First-principles data

| Crystal | Case | Method | Remark | Result |
|---|---|---|---|---|
| amorphous InGaZnO4 (cooled at 3 K/ps) | O atom (bonded to 1 Ga and 3 Zn; 3.21 Å from the defect) at an O vacancy holding two H (charge 0; as two H on metals; the missing O was bonded to 3 In and 1 Zn; nearest metals Zn at 1.9 Å, In at 2.2 Å, In at 2.2 Å, In at 2.3 Å and Ga at 3.1 Å) | HSE06 on r2SCAN geometries | such values missed their lab check; a learned potential made the glass; the sign means little, as η is near 1 | ¹⁷O C_Q -2.11 MHz |
| methyl-terminated amorphous SiO2 with residual OH (2.8 Si-CH3 and 1.4 OH per nm²), a model of SiOCH | reaction C4H10O3P* + H2 → BuPO3H2 + H* at a full inhibitor layer of butylphosphonic acid (bound by BuPO3H2 + OH* → PC4H10O3* + H2O; 0.7 per nm²), 1.45 nm² supercell, gas pressure 10 Pa | transition-state theory on r2SCAN+rVV10 | this method missed its lab check on layers' densities and losses; one patch of a glass that a learned potential made; the slab may have a lower form | log10 of the desorption rate constant of the gaseous product in s⁻¹ at 250 °C 12.7; log10 γ (γ = reaction probability per collision) at 250 °C -18.6 |